Calculated properties

At the transition-state theory on HSE06-D3(BJ)//r2SCAN+rVV10 level, the reaction O-HfBr3* + H2S → O-HfBr2(SH)* + HBr (co-reactant's ligand exchange; following O-H* + HfBr4 → O-HfBr3* + HBr; the grafted Hf is bonded to one O and one OH of the surface) on hydroxylated α-cristobalite SiO2(101) with 4.9 single silanols per nm² (1.63 nm² surface cell) (remark: r2SCAN+rVV10 missed its lab check on barriers; the products lie above the transition state) shows a log10 of the rate of crossing the barrier in s⁻¹ (from the gas at 1 Torr, per free site, 100 °C) of -4.7, a log10 of the rate of crossing the barrier in s⁻¹ (from the gas at 1 Torr, per free site, 200 °C) of -3.4, a log10 of the rate of crossing the barrier in s⁻¹ (from the gas at 1 Torr, per free site, 300 °C) of -2.6, a log10 of the rate of crossing the barrier in s⁻¹ (from the gas at 1 Torr, per free site, 400 °C) of -1.9, a log10 of the rate constant of crossing the barrier in s⁻¹ (from the adsorbed state, 100 °C) of -0.4 and a log10 of the rate constant of crossing the barrier in s⁻¹ (from the adsorbed state, 200 °C) of 2.1.
According to transition-state theory on ωB97M-V//r2SCAN+rVV10, the reaction Si-H* + SiHCl3 → Si-SiHCl2* + HCl (ligand exchange on a hydrogen-ended surface) on silicon (100)-(2×1) surface, dimer dangling bonds each saturated by one H (1.18 nm² surface cell) (remark: not checked against measurements) has a log10 of the rate of crossing the barrier in s⁻¹ (from the gas at 1 Torr, per free site, 100 °C) of -21.9, a log10 of the rate of crossing the barrier in s⁻¹ (from the gas at 1 Torr, per free site, 200 °C) of -16.9, a log10 of the rate of crossing the barrier in s⁻¹ (from the gas at 1 Torr, per free site, 300 °C) of -13.6, a log10 of the rate of crossing the barrier in s⁻¹ (from the gas at 1 Torr, per free site, 400 °C) of -11.3, a log10 of the rate constant of crossing the barrier in s⁻¹ (from the adsorbed state, 100 °C) of -15.0 and a log10 of the rate constant of crossing the barrier in s⁻¹ (from the adsorbed state, 200 °C) of -9.2.